Computed values

dehydrated a-SiO2 surface carrying free OH groups (1.4 per nm²) alongside strained, exposed Si atoms, Si atom (in C3H9Si; bonded to 3 C, and to O of the surface) of the adsorbed product of the step O-H* + SiMe3(NMe2) → O-SiMe3* + HNMe2, surface coverage 0.69 nm⁻² by PBEsol ΔSCF on r2SCAN+rVV10 geometries (remark: not checked against measurements; one small patch, and a learned potential made the glass; the surface is metastable, as it has a lower form; the product may have lower forms) → Si 2p3/2 core-level shift relative to Si bonded to N and 3 C in gas-phase SiMe3(NMe2) 0.41 eV